Simulation summary

single O atom inserted into amorphous W$_2$C, in the deepest energy well of each simulation box, averaged over boxes by r2SCAN (remark: a learned potential made the glass) -> distance from O to the nearest host atom 2.08 Å, coordination number of O 4.7
single O atom inserted into amorphous Ti$_{42}$Si$_8$N$_{50}$, mean over cells, at the highest saddle of the easiest endless path by r2SCAN (remark: a learned potential made the glass) -> distance from O to the nearest host atom 1.87 Å, coordination number of O 3
single O atom inserted into amorphous TaC, mean over cells, at the highest saddle of the easiest endless path by r2SCAN (remark: a learned potential made the glass) -> distance from O to the nearest host atom 1.93 Å, coordination number of O 2.7
an extra O atom in amorphous W2N, mean over cells, at the most stable site by r2SCAN (remark: a learned potential made the glass) -> distance from O to the nearest host atom 2.01 Å, coordination number of O 4
single O atom inserted into amorphous TiSi, in the deepest energy well of each simulation box, averaged over boxes by r2SCAN (remark: a most stable site has a host atom moved to another place, and a lower one may have been missed; a learned potential made the glass) -> distance from O to the nearest host atom 1.96 Å, coordination number of O 4.3
an extra O atom in amorphous W36Si14N50, mean over cells, at the highest saddle of the easiest endless path by r2SCAN (remark: a learned potential made the glass) -> distance from O to the nearest host atom 1.82 Å, coordination number of O 3.3